DFT (r2SCAN) run on HfGeO₄ (I4₁/a), (001) surface plane finished: ionisation energy = 7.9 eV